AlGa$_{3}$Se$_{4}$TeS (Pm) was studied in HSE06, where its calculated band gap equals 2.68 eV.
Within BEEF-vdW, Sc$_{5}$HfAg$_{4}$ (P4/mmm) is found to have a density of states within about 0.4 eV of the Fermi level of 1.167 states/eV per atom.
The (10-10) surface of YRu2 (P63/mmc) (9.0 Å film) was studied in HSE06, where its density of states within about 0.2 eV of the Fermi level equals 0.652 states/eV per atom.
ScAgSe2 (P-3m1) was studied in PET-MAD-S 1.6+D3(BJ) (machine-learned potential), where its volume equals 21.5 Å³ per atom.